Computed values

AM05 run on trigonal TaV2W3C3 [P3m1, no. 156] finished: computed energy band gap = 0.0 eV
DFT-LDA run on orthorhombic GaAl2P2Sb [Imm2, no. 44], lattice parameters set to GaAl2P2As values finished: computed energy band gap = 0.7 eV
HSE06 hybrid DFT run on orthorhombic InSb [Cmcm, no. 63], (010) biaxial strain, ε = +1.2% finished: computed energy band gap = 0.0 eV [measured: unstrained InSb (cubic, F-43m): band gap 0.18 eV (300 K)]
HISS run on rhombohedral PbSn4Te5 [R-3m, no. 166] finished: computed energy band gap = 0.5 eV
DD-r2SCANH run on NaSr2AcTe2Se2 [P2/m] finished: computed energy band gap = 2.7 eV
GLLB-SC run on anatase HfO2 [I41/amd, no. 141], at a pressure of 12 GPa finished: computed energy band gap = 7.6 eV [measured: HfO2 (phase not stated) at ambient pressure: band gap 6.0 eV]
r2SCAN meta-GGA run on tetragonal HfPt6Ga [P4/mmm, no. 123] finished: computed energy band gap = 0.0 eV
r2SCAN meta-GGA run on rhombohedral HfSn3S7Se [R3m, no. 160] finished: computed energy band gap = 0.9 eV
AM05 run on orthorhombic BaSnZnSb2 [Cmc21, no. 36] finished: computed energy band gap = 0.0 eV
HSE06 hybrid DFT run on trigonal In4Ga2As3Sb3 [P3m1, no. 156], uniaxial [1-100] strain of +0.5% finished: computed energy band gap = 0.0 eV
DD-r2SCANH run on trigonal Ba2NH [P-3m1, no. 164] finished: computed energy band gap = 2.6 eV
HSE06 hybrid DFT run on rhombohedral ordered In0.125Ga0.375Al0.5Sb [R3m, no. 160] finished: computed energy band gap = 0.8 eV